Computed values

YTlSe2 [R-3m] by r2SCAN -> a 4.170 angstrom, c-axis length 23.23 angstrom, ρ<sub>calc</sub> 6.426 g cm⁻³, avg. NN distance r<sub>NN</sub> 2.991 angstrom; vs experiment: a = 4.2, c = 23.26 Å (α-NaFeO2 type); YTlSe2 (monoclinic): density 6.34 g/cm³ (X-ray)
rhombohedral Y<sub>2</sub>SiS [R-3m, no. 166] by HSE06 -> elastic modulus C<sub>13</sub> 48.29 GPa, elastic modulus C<sub>33</sub> 130.5 GPa, elastic modulus C<sub>44</sub> 64.63 GPa, ν<sub>H</sub> 0.238, longitudinal sound speed in the polycrystalline material 5.633 km s⁻¹, polycrystalline transverse sound velocity 3.302 km s⁻¹
tetragonal Zr<sub>2</sub>TiRh [P4/mmm, no. 123] by PBEsol (remark: without LO-TO splitting) -> maximum zone-center phonon frequency (no LO-TO splitting) 237 cm^-1
monoclinic CsK<sub>2</sub>TlCl<sub>4</sub> [P2/m, no. 10], under biaxial strain of +2.4% in the (001) plane by HISS -> calculated band gap 5.49 eV
tetragonal Mg<sub>2</sub>IrPtCu<sub>4</sub> [I4/mmm, no. 139] by PBEsol -> volume per atom 13.3 Å³/atom
orthorhombic Rb<sub>3</sub>Br<sub>2</sub>Cl [Cmcm, no. 63] by r2SCAN -> lowest optical-branch frequency at the BZ center (negative for an imaginary mode) 48.50 cm^-1, ε<sub>∞</sub> (isotropic average) 2.360, static refractive index n(0) averaged over directions 1.536
tetragonal ScPtPd<sub>2</sub> [P4/mmm, no. 123], at p = 10 GPa by HSE06 -> volume per atom 14.9 Å³/atom
PbSnS3 [C2/m] by AM05 -> volume per atom 25.2 Å³/atom
trigonal SrLaPd<sub>2</sub>As<sub>2</sub> [P-3m1, no. 164] by PET-OMat-S (machine-learned potential) -> lowest optical-branch frequency at the BZ center (negative for an imaginary mode) 64.75 cm^-1
orthorhombic AsNO [I2<sub>1</sub>2<sub>1</sub>2<sub>1</sub>, no. 24], at the lattice parameters of PNO by revTPSS -> calculated band gap 2.76 eV
AgNCO [P21/m], +1% biaxial strain in the (001) plane by LDA -> calculated E<sub>g</sub> (direct) 3.350 eV
Hf<sub>2</sub>AlC MAX phase, at the lattice parameters of Hf<sub>2</sub>GaC by HSE06 -> density of electronic states g(E) within roughly 0.2 eV on either side of the Fermi level 0.230 states/eV per atom
hexagonal TiGe [P6<sub>3</sub>/mmc, no. 194] by HISS -> volume per atom 17.6 Å³/atom
tetragonal SnGeSi<sub>4</sub> [I-4m2, no. 119] by r2SCAN -> electron effective mass 0.27 mₑ
tetragonal Cs<sub>2</sub>PoI<sub>6</sub> [I4/m, no. 87], +4.5% (001) biaxial strain, out-of-plane dimension fixed by HSEsol -> calculated E<sub>g</sub> (direct) 2.656 eV
Sc6TaSbO2 [Fm-3m] by SevenNet-0 (machine-learned potential) -> lowest optical-branch frequency at the BZ center (negative for an imaginary mode) -227.0 cm^-1